Al3Co4Fe (space group P4/mmm); r2SCAN; log moment slope with log volume 0.61; hydrostatic bulk modulus 192 GPa